{"compound": "InAlSe3", "space_group": "C2/m", "system": "+4.5% uniaxial strain along [100]", "method": "GGA-PBEsol", "cell volume per atom [Å³/atom]": 24}